BH adsorbed on Mo(110) already carrying 10.7 F adatoms per square nanometre, surface cell area 1.12 nm²
functional: rev-vdW-DF2
remark: the layer rearranges into a higher form than its reference, and a lower one may exist; the layer has a lower arrangement that the search missed
nearest surface Mo distance from adsorbate B: 2.17 Å
boron–hydrogen bond length in the adsorbate: 1.21 Å

Ru (0001), bare, reaction HfCp(NMe2)3 → C11H22HfN3* + H* (by C-H scission; HfCp(NMe2)3 = (cyclopentadienyl)tris(dimethylamido)hafnium) at a full inhibitor layer of 1,3-dimethylimidazol-2-ylidene (bound by IMe → C5H7N2* + ½ H2; 3.8 per nm²), less one molecule per cell,, 1.57 nm² supercell
functional: optB88-vdW//r²SCAN+rVV10
remark: not checked against measurements
ETS relative to the separated reactants: 0.33 eV
activation energy from the adsorbed state: 1.64 eV
shift of the transition-state energy by the inhibitor, inhibited less uninhibited surface, each at its best site: 2.50 eV

B2 CaPd
functional: PBEsol + Boltzmann transport with electron-phonon scattering
remark: the same calculation in r2SCAN missed its lab check
electron-phonon resistivity ρe-ph at T = 295 K: 7.59 μΩ-cm
phonon-limited electron mean free path at 295 K, calculated as ρλ divided by the phonon-limited resistivity: 21.5 nm

pristine monoclinic ZrO₂(1̄11), N atom (in C2H6N; bonded to 2 C, and to 2 Zr of the surface) of the adsorbed product of the step SiMe3(NMe2) → SiMe3* + NMe2*, adsorbate coverage of 0.75 per nm²
functional: r²SCAN+rVV10
remark: the product may have lower forms
bond distance R(N–C): 1.47 Å
shortest adsorbate–surface N–Zr distance: 2.28 Å
largest N(adsorbate)–Zr(surface) bond distance: 2.57 Å
height above the topmost non-hydrogen atom of the adsorbate-free surface: 0.7 Å

Ru in place of one Cu atom 2.5 Å below the Cu(110) surface
functional: RPBE on rescaled rev-vdW-DF2 geometries
remark: the same calculation in rev-vdW-DF2 missed its lab check on pure metals
E_sub (Ru replacing Cu, solid Ru and Cu as references): 1.08 eV
impurity segregation energy, E(this site) − E(same site type 3.7 Å deep): 0.18 eV

anosovite-type Ta₃N₅, F at an interstitial site (Fᵢ)
functional: r2SCAN
remark: the guest may have taken a host atom's site
Bader charge on F for defect charge state q = +3: -0.82 e
Bader charge on F for defect charge state q = +1: -0.82 e

amorphous Si3N4 with 4.3 NH2 and 4.3 NH per nm², tetrakis(dimethylamido)hafnium adsorbed on a full inhibitor layer of pivalic acid (bound by tBuCOOH + NH2* → C5H9O2* + NH3; 3.4 per nm²), 1.16 nm² cell
functional: rev-vdW-DF2//r²SCAN+rVV10
remark: not checked against measurements; one patch of a glass that a learned potential made; the slab has a lower form
non-dissociative adsorption energy (negative if bound): -0.58 eV

α-cristobalite SiO₂(101) with a single-silanol density of 4.9 nm⁻², band of the Si-O stretch of OH bonded to Hf and Si (mixed with the motion of the slab's own bonds; one mode per cell) at the reacting site before the step Hf-O-H* + HfCl4 → Hf-O-HfCl3* + HCl (earlier: HfCl4 binds at O-H and loses Cl as HCl, then H2O replaces the grafted group's Cl with OH, releasing HCl (three times)), cell area 1.6 nm²
functional: r²SCAN+rVV10
average bond length for the stretching mode: 1.668 Å
Cartesian spring constant between the bonded atoms along the internuclear axis: 19.9 eV/Å²
contribution of the assigned motion to the band: 41 %

ZrF₄ in amorphous form, reaction ZrCl* + F* + SiCl4(g) → ZrCl2* + SiFCl3(g) at a top Zr atom (originally bonded to 6 F), 1.39 nm² surface cell
functional: ωB97M-V//r²SCAN+rVV10
remark: not checked against measurements; a state may be metastable; one site of one small amorphous model
energy of reaction for ligand uptake: 0.10 eV

bond scission in SiCl₂SiCl₃* giving SiCl₃* and SiCl₂* on C49-TiSi₂(021) terminated by Si atoms (lattice constants a < c < b)
functional: rev-vdW-DF2
remark: not checked against measurements
ΔE_rxn (species adsorbed separately): -0.61 eV

wurtzite Al₀.₆₇Sc₀.₃₃N with 8.33% In on the cation sublattice, zero external stress, random alloy modelled by one Al₂₈Sc₁₆In₄N₄₈ SQS, no domain walls
functional: r²SCAN+rVV10
remark: not checked against measurements
elastic stiffness constant C11: 296 GPa
elastic stiffness constant C12: 147 GPa
elastic stiffness constant C13: 131 GPa
elastic stiffness constant C33: 211 GPa
elastic stiffness constant C44: 94 GPa

the aqueous cleavage of the Ge-Cl bond of Ge(OH)3-Cl by F⁻, 3 further explicit waters, etchant at 1 mol/L, associative path
functional: LC-ωPBE-D3(BJ)/SMD//B3LYP-D4
remark: this method missed its lab check; the change with temperature is unreliable
log10 of the per-bond transition state theory rate in s⁻¹ at 80 °C in 1 M etchant: 6.6

bare Ni(111) facet, reaction MoO2Cl2 → MoO2Cl* + Cl* (dissociative adsorption), 0.83 nm² surface cell
functional: rev-vdW-DF2//r²SCAN+rVV10
remark: not checked against measurements; a more strongly bound state lies off this path
pre-reaction adsorption energy, negative when bound: -1.61 eV

gaseous TiF4, name: titanium tetrafluoride
functional: ωB97M-V//ωB97X-D3(BJ)
Ti 3d contribution to the orbital occupied by the extra electron at the optimized anion geometry: 73 %
F 2p contribution to the orbital occupied by the extra electron at the optimized anion geometry: 14 %
weight of the relaxed anion's excess-electron orbital outside the span of the occupied free-atom shells: 10 %
rms radius of the anion orbital holding the extra electron after geometry relaxation: 1.1 Å

low-density a-InGaZnO₄ (ρ = 5.24 g/cm³), In atom (bonded to 5 O; 2.60 Å from the defect) at interstitial H (charge -1; as a hydroxyl; nearest metals Ga at 2.5 Å, In at 2.6 Å, In at 2.9 Å, Ga at 2.9 Å and In at 3.0 Å)
functional: HSE06 on r²SCAN geometries
remark: such values missed their lab check, which had only other elements; a learned potential made the glass; metals trap two of the electrons, and in HSE06 such forms are almost never as stable as charge +1; includes a lasting rearrangement of the glass
nuclear quadrupole interaction constant C_Q(¹¹⁵In): -212 MHz

activated complex in the gas-phase reaction between HfI₄ and HOSiH₂OSiH₂OH yielding Hf(OSiH₂OSiH₂OH)I₃ and HI, singlet path, step 2 of 2; path: proton relay through the neighboring OH; second reactant: a molecular model of a pair of neighbouring silanols; surface modeled: silica
functional: ωB97X-D3(BJ)
hafnium–iodine distance for the bond that the reaction cleaves: 3.00 Å
Mayer bond order for the hafnium–iodine bond that undergoes cleavage in the reaction: 0.49
H-O distance (shorter bond that the reaction breaks): 1.37 Å
H-O Mayer bond order (shorter bond that the reaction breaks): 0.26
H-O distance (longer bond that the reaction breaks): 3.88 Å
H-O Mayer bond order (longer bond that the reaction breaks): 0.00

gas-phase silylation Ru(acac)2(CO)2 + SiH4 → Ru(SiH3)(acac)(CO)2 + Hacac, Hacac: acetylacetone (enol), acac: acetylacetonate
functional: ωB97X-D3(BJ)
entropy of activation at 298 K with respect to the free reactants (singlet channel, 1 bar standard state): -148.0 J/(mol K)
zero-point energy correction to the activation enthalpy from separated reactants (singlet pathway): 0.0 kJ/mol

transition state for inward diffusion of N at IrAl(110) with mixed Al/Ir termination, nitrogen coverage 2.0 nm⁻², connecting the most favorable sites on the surface and at most 2.15 Å beneath it
functional: rev-vdW-DF2
N height above the topmost atoms of the clean surface: -0.54 Å
d_min(N–Al): 1.83 Å
d_min(N–Ir): 2.04 Å
net charge on nitrogen (Bader partitioning): -1.41 e

Si(001)-(2×1) with all other surface sites capped by H, reaction SiCl4(g) → SiCl3* + Cl* (dissociative adsorption) at the two atoms of one dimer (bare Si and bare Si), 2.36 nm² surface cell
functional: transition-state theory on rev-vdW-DF2//r²SCAN+rVV10
remark: r2SCAN+rVV10 missed its lab check on barriers
log10 of the surface reaction rate constant in s⁻¹, starting from the adsorbed state, at 800 °C: 10.6
log10 of the surface reaction rate constant in s⁻¹, starting from the adsorbed state, at 1000 °C: 10.8

cubic Laves phase TaBe₂, cell and coordinates from the r²SCAN meta-GGA
functional: r²SCAN with spin–orbit coupling + Boltzmann transport with a constant relaxation time
remark: the same calculation in r2SCAN missed its lab check on Hall coefficients for a constant mean free path; the mean Hall coefficient's sign depends on the scattering that is assumed
ordinary low-field Hall coefficient RH at 295 K (negative for electrons): -0.193 ×10⁻¹⁰ m³/C

the gas-phase dissociative ionization e⁻ + In(allyl)Me → InMe⁺ + allyl + 2 e⁻
functional: r²SCAN-D4//ωB97X-D3(BJ)
remark: not checked against measurements
thermochemical threshold at 0 K: 7.77 eV

Ge(100)-(2×1), with one SH and one H on each dimer, and every SH on the same side of the row, reaction S-H* + MoO2Cl2 → S-MoO2Cl* + HCl (first ligand exchange), 1.28 nm² cell
functional: RPBE//r²SCAN+rVV10
remark: not checked against measurements
pre-reaction adsorption energy, negative when bound: 0.51 eV
energy of reaction between isolated reactants and isolated products: 0.53 eV
E_rxn at the most stable site found (separated products vs. separated reactants): 0.79 eV
energy of the adsorbed products relative to the separated reactants, before desorption: 0.89 eV
desorption energy of the gaseous product: -0.37 eV

Pca2_1 HfO₂ (001) slab in vacuum (6 cation layers), polar direction [001], H₂O taken up on top and bottom (1 each per 26 Å² cell), faces identified by the polarization of the freshly cut slab
functional: LDA on r²SCAN+rVV10 geometries
remark: not checked against measurements
energy of the parent bulk crystal relative to the bulk monoclinic (P21/c) phase: 48.6 meV per cation

H loss from gas-phase HNiPr₂⁺ to give rearranged NiPr₂⁺, parent molecule: diisopropylamine
functional: ωB97M-V//ωB97X-D3(BJ)
remark: not checked against measurements
energy change on dissociation at 0 K: 1.32 eV

Li2Sb (P-62c), r2SCAN structure
functional: LAK + Boltzmann transport with a constant mean free path
remark: the same calculation in r2SCAN missed its lab check; a component's sign depends on the scattering that is assumed; may not be converged; so anisotropic that a polycrystal's value can lie far from the mean
normal Hall coefficient at 295 K (low field along a, negative for n-type conduction): 31.6 ×10⁻¹⁰ m³/C
RH (ordinary, B → 0, B ∥ c, T = 295 K, negative if electron-like): -30.5 ×10⁻¹⁰ m³/C
orientationally averaged weak-field ordinary Hall coefficient at 295 K: 10.9 ×10⁻¹⁰ m³/C

loss of one Br atom from adsorbed TaBr₂ to the surface, forming TaBr* and Br*, on Si-terminated TaSi₂(101̄2)
functional: rev-vdW-DF2
Ta–Br distance in the transition state, breaking bond: 3.45 Å
magnitude of the imaginary frequency at the transition state in the rigid-slab approximation: 49 1/cm
net charge on the adsorbate at the saddle point (Bader partitioning): 0.07 e
ΔZPE‡ (forward): -0.01 eV

Ta4N3 (I4/mmm), Ru migration by the vacancy mechanism, an ordered alloy, on Ta's site, paired with a vacancy of Ta
functional: r2SCAN
remark: not checked against measurements; activation energies built on it missed their lab check
activation energy for migration within the (001) plane: 3.95 eV
upper bound on the 3D migration barrier: 4.34 eV
maximum saddle-point energy of the dopant-moving jumps, with the lowest dopant–vacancy pair as zero: 1.70 eV

splitting of Al(C₂H₅)I₂* into AlI₂* and C₂H₅* on Al-terminated γ-TiAl(110)
functional: r²SCAN+rVV10//rev-vdW-DF2
remark: the same calculation in rev-vdW-DF2 missed its lab check; the saddle has no imaginary mode on a rigid slab; the slab's lower magnetic state isn't used
intrinsic activation energy of the surface step, from the adsorbed reactant: 0.23 eV
saddle-point energy with respect to the gaseous reactant: -1.86 eV

zinc blende GaN with Ge on 6.25% of the cation sites and compensating vacancies on 2.08% of the cation sites, stress-free, one quasi-random Ga44Ge3N48 cell
functional: r²SCAN+rVV10
mean Bader net atomic charge on gallium: 1.66 e
mean Bader net atomic charge on germanium: 2.06 e
mean Bader net atomic charge on nitrogen: -1.65 e

HfO₂ with the monoclinic P21/c structure and dual cation substitution by Ga (12.5%) and Ta (12.5%), fully relaxed, single Hf₂₄Ga₄Ta₄O₆₄ SQS
functional: r²SCAN+rVV10
effective CN of Ga: 5.3
average bond length of Ga: 1.991 Å
effective CN of Hf: 6.6
average bond length of Hf: 2.116 Å
effective CN of Ta: 6.4
average bond length of Ta: 2.031 Å

reaction Ir(cod)* + O* → Ir(cyclo[CCH2CH2CHCHCH2CH2CH])* + OH* on Ir(211), cod: 1,5-cyclooctadiene
functional: RPBE//rev-vdW-DF2
remark: this method puts whole depositions too far uphill
ΔE_rxn (species adsorbed separately): -0.29 eV

Ta(HI)(NH)* dissociation into Ta(NH)* + HI* on the nitrogen-terminated (101̄1) surface of ε-TaN
functional: r²SCAN+rVV10//rev-vdW-DF2
remark: the same calculation in rev-vdW-DF2 missed its lab check
intrinsic activation energy of the surface step, from the adsorbed reactant: 0.76 eV